Simulation summary

scalar-relativistic Hartree-Fock run on isolated He⁰–Se⁰ atom pair, lowest electronic state found, relative to the separate atoms (remark: not checked against measurements) finished: V(r = 2.2 Å) = 0.494 eV, V(r = 2.4 Å) = 0.262 eV, V(r = 2.6 Å) = 0.137 eV, V(r = 2.8 Å) = 0.071 eV
scalar-relativistic Hartree-Fock run on isolated Cd⁰–Hf⁰ atom pair, lowest electronic state found, relative to the separate atoms (remark: not checked against measurements) finished: V(r = 0.9 Å) = 409.1 eV, V(r = 1 Å) = 254.6 eV
HSE06 on r2SCAN+rVV10 geometries run on layered hexagonal (held flat) Ga0.75Sc0.25N with compensating vacancies on 2.08% of the cation sites and compensating vacancies on 2.08% of the N sites, stress-free, one quasi-random Ga35Sc12N47 cell (remark: this method missed its lab check) finished: calculated band-gap energy (counting any defect levels) = 1.69 eV
transition-state theory on optB88-vdW//r2SCAN+rVV10 run on Si(100)-(2×1), with one H on each dimer atom, reaction Si-H* + Ru(C6H6)(chd) → Si-Ru(C6H6)(chd·H)* (Ru(C6H6)(chd) = (benzene)(1,3-cyclohexadiene)ruthenium), 1.18 nm² cell, gas at 10 Pa (remark: r2SCAN+rVV10 missed its lab check on sticking probabilities; a lower path may exist; with estimated vibrations) finished: Arrhenius activation energy of the reaction from the adsorbed state at 250 °C = 1.43 eV, log10(k/s⁻¹) from the adsorbed state at 250 °C = -1.4, log10(k_rev/s⁻¹) at 250 °C = 1.2, log10 of the one-way (forward) rate per site in s⁻¹ at 250 °C, with no reverse reaction = -8.4
rev-vdW-DF2 run on dissociation of adsorbed CH3NCH2 into CH3NCH* and H* on Si-terminated C54 TiSi2(111) (remark: this method missed its lab check) finished: forward barrier Ea,fwd, referenced to the adsorbed reactant = 0.89 eV, transition-state level on the energy profile, with the gas-phase reactant as zero = -0.88 eV
r2SCAN-D4//ωB97X-D3(BJ) run on gas-phase ion-pair formation e⁻ + Ir(CO)(NH3) → Ir(NH3)⁻ (as loosely held pieces) + CO⁺ + e⁻ (remark: not checked against measurements) finished: thermodynamic threshold (T = 0 K) = 16.85 eV
scalar-relativistic r2SCAN run on isolated Sn⁰–Ba⁰ atom pair, lowest electronic state found, head-on collision, by centre-of-mass energy (remark: not checked against measurements) finished: r_min at 1 eV = 2.314 Å, r_min at 3 eV = 2.154 Å, r_min at 10 eV = 1.905 Å, r_min at 30 eV = 1.625 Å, r_min at 100 eV = 1.292 Å, r_min at 300 eV = 1.011 Å
r2SCAN ΔSCF on HSE06+D3(BJ) geometries run on amorphous Al2O3 on monolayer WSe2, O atom (bonded to 4 Al at 1.78 to 2.05 Å; 3.1 Å into the amorphous Al2O3 from the interface) in a stack (remark: atoms' shifts narrowly missed their lab check; one small model of the interface) finished: O 1s BE shift (reference: mean peak position inside the amorphous Al2O3 film) = -0.53 eV
ωB97M-V//ωB97X-D3(BJ) run on the gas-phase ion-pair formation e⁻ + GeMe → Ge⁺ + CH3⁻ + e⁻ (remark: not checked against measurements) finished: thermodynamic threshold (T = 0 K) = 10.21 eV
transition-state theory on rev-vdW-DF2//r2SCAN+rVV10 run on bare TiN(100), reaction ethanedithiol → C2H5S2* + H* (by S-H scission, on the surface's metal atoms; ethanedithiol = 1,2-ethanedithiol), 1.16 nm² cell, gas at 10 Pa (remark: this method missed its lab check on sticking probabilities; a structure isn't fully relaxed; with estimated vibrations) finished: log10(k_rev/s⁻¹) at 250 °C = 5.4, lg of the reactive collision probability at the surface at 250 °C = -0.6
BEEF-vdW on rev-vdW-DF2 geometries run on unmodified ruthenium (0001), ordered monolayer of the alkyne C14H26 (R-C≡CH → RCC* + ½ H2, R = dodecyl), 3.97 molecules per nm², 1 per cell (remark: not checked against measurements) finished: energy of reaction per attached molecule starting from the unfunctionalised substrate and the gas (negative if downhill) = -2.76 eV, work function Φ of the uncoated substrate = 5.23 eV
r2SCAN-D4//ωB97X-D3(BJ) run on the gas-phase dissociative electron attachment e⁻ + BClBr2 → BBr2 + Cl⁻ (remark: not checked against measurements) finished: thermodynamic threshold (T = 0 K) = 1.32 eV